DFT results

At the r2SCANh level, BaSrSn2S4 (Pc) shows a ΔH_f of -1.50 eV/atom. At the HSE06 level, GdHfTaO6 (Pna21) shows a ΔH_f of -3.43 eV/atom. At the OFR2 level, L10 MnGa (P4/mmm) shows a ΔH_f of -0.18 eV/atom. At the r2SCAN level, LiAgAlBS4 (I-4) shows a ΔH_f of -0.90 eV/atom. At the r2SCAN+rVV10 level, AsSe2 (C2) shows a ΔH_f of -0.10 eV/atom. According to r2SCAN+U, ferric oxide (Pbca) has a ΔH_f of -1.67 eV/atom. Experiment gives Fe2O3 (R-3c) a formation enthalpy of -824.2 kJ/mol, or -1.708 eV/atom. According to r2SCAN+rVV10, SnMoO4F2 (P-1) (no spin) has a ΔH_f of -2.24 eV/atom. According to r2SCAN+U, cubic nickel oxide has a ΔH_f of -1.23 eV/atom. In experiments on it, the formation enthalpy is -59.3 kcal/mol (298 K). At the r2SCAN+rVV10 level, CsRh48Te8 (P2/m) shows a ΔH_f of -0.08 eV/atom. According to HSE06, kusachiite (copper bismuth oxide) has a ΔH_f of -1.02 eV/atom. According to r2SCAN, Pb2ZrO6 (Pbcn) has a ΔH_f of -1.87 eV/atom. At the r2SCAN+U level, pseudobrookite-type iron dititanate shows a ΔH_f of -2.86 eV/atom.